{"compound": "RuTa2W", "space_group": "Fm-3m", "system": "(211) surface", "method": "r2SCAN", "surface energy per unit area [J/m^2]": 3.33}